First-principles data

[PW91] Al2Sc5N7 (I-4m2): ΔHf = -1.76 eV atom⁻¹